HSE06 on r²SCAN geometries predicts that an O atom (bonded to 3 In and 2 Zn at 2.04 to 2.56 Å) in In-Ga-Zn oxide (amorphous, 5:1:3 metal atomic ratio) (pristine structure from quench run 2) (remark: such values missed their lab check; a learned potential made the glass) has a quadrupole coupling C_Q of ¹⁷O of 0.93 MHz. r2SCAN predicts that an O atom (bonded to 3 In and 1 Zn; 3.91 Å from the defect) at an O vacancy (charge 0; the missing O was bonded to 3 In and 1 Zn; nearest metals In at 1.7 Å, In at 2.1 Å, Zn at 2.4 Å, In at 2.7 Å and Zn at 3.1 Å) in amorphous In-Ga-Zn oxide (In:Ga:Zn = 4:2:3) (remark: such values missed their lab check; a learned potential made the glass; it may ionize in a larger cell) has a quadrupole coupling C_Q of ¹⁷O of -1.07 MHz and a field-gradient asymmetry η of 0.83. LAK on r²SCAN geometries gives an O atom (bonded to 1 In, 1 Ga and 1 Zn; 2.38 Å from the defect) at interstitial H (charge -1; as H on metal; nearest metals Ga at 1.6 Å, Ga at 2.2 Å, In at 2.2 Å, Ga at 2.8 Å and Zn at 3.0 Å) in a-InGaZnO₄ model prepared by cooling at 270 K/ps (remark: such values missed their lab check; a learned potential made the glass; usually not the lowest form at this charge) a quadrupole coupling C_Q of ¹⁷O of 5.27 MHz. LAK on r²SCAN geometries gives an O atom (bonded to 4 In; 2.94 Å from the defect) at an O vacancy (charge 0; the missing O was bonded to 2 In and 2 Zn; nearest metals In at 1.3 Å, In at 1.8 Å, Zn at 2.3 Å, Zn at 2.7 Å and Ga at 3.5 Å) in amorphous In-Ga-Zn oxide (In:Ga:Zn = 2:1:1) (remark: such values missed their lab check; a learned potential made the glass; includes a lasting rearrangement of the glass) a quadrupole coupling C_Q of ¹⁷O of 2.06 MHz. LAK on r²SCAN geometries gives an O atom (bonded to 3 Ga; 1.86 Å from the defect) at an O vacancy holding two H (charge +2; as one H on metal and a hydroxyl; the missing O was bonded to 3 Ga; nearest metals Ga at 2.0 Å, Ga at 2.2 Å, Ga at 2.6 Å, Ga at 3.2 Å and Ga at 3.4 Å) in In-Ga-O in the amorphous phase (In:Ga at. ratio 1:5) (remark: such values missed their lab check; a learned potential made the glass) a quadrupole coupling C_Q of ¹⁷O of 3.50 MHz. HSE06 on r²SCAN geometries gives an O atom (bonded to 4 In; 3.56 Å from the defect) at interstitial H (charge +1; as a hydroxyl; nearest metals In at 2.6 Å, In at 2.7 Å, In at 2.8 Å, Ga at 2.9 Å and In at 3.5 Å) in In-Ga-O in the amorphous phase (In:Ga at. ratio 3:1) (remark: such values missed their lab check; a learned potential made the glass) a quadrupole coupling C_Q of ¹⁷O of 3.00 MHz. r2SCAN gives an O atom (bonded to 1 In, 1 Ga and 1 Zn; 2.98 Å from the defect) at an O vacancy holding one H (charge -1; as H on metal; the missing O was bonded to 2 In and 1 Ga; nearest metals In at 1.4 Å, In at 1.8 Å, Ga at 2.3 Å, Zn at 3.4 Å and Zn at 3.4 Å) in In-Ga-Zn oxide (amorphous, 1:3:2 metal atomic ratio) (remark: such values missed their lab check; a learned potential made the glass; metals trap two of the electrons, and in HSE06 such forms are almost never as stable as charge +1) a quadrupole coupling C_Q of ¹⁷O of -4.61 MHz and a field-gradient asymmetry η of 0.63. HSE06 on r²SCAN geometries predicts that an O atom (bonded to 1 In and 4 Zn at 1.98 to 2.40 Å) in amorphous In-Zn oxide (In:Zn = 1:3) (defect-free, quenched sample 2) (remark: such values missed their lab check; a learned potential made the glass) has a quadrupole coupling C_Q of ¹⁷O of 2.30 MHz.